- the aqueous oxidation of the Si-Si bond of SiH(OSiH3)2-SiH3 (a cluster model of silicon's native oxide) by H2SO5, 3 further explicit waters, etchant at 1 mol/L, its parts already together, one-step oxidation: LC-ωPBE-D3(BJ)/SMD//B3LYP-D4 (remark: this method missed its lab check) Gibbs energy barrier at 25 °C (largest rise from the reactants or any minimum reached first) 96.2 kJ/mol, log10 of the Eyring rate per bond in s⁻¹ (25 °C, 1 mol/L of preassociated etchant) -4.1
- pristine InP (110) facet, I atom (bonded to In of the surface) of reacted SiH2I2 (split into H2ISi (on In and P) and I (on In)), coverage 0.68 per nm²: r²SCAN ΔSCF on r²SCAN+rVV10 geometries (remark: not checked against measurements; other products may be lower) core-level I 3d5/2 binding-energy shift (relative to I bonded to Si in gaseous SiH2I2) -2.85 eV, initial-state part of the I 3d5/2 shift (relative to I bonded to Si in gaseous SiH2I2) -0.96 eV, final-state (screening) part of the I 3d5/2 shift (relative to I bonded to Si in gaseous SiH2I2) -1.89 eV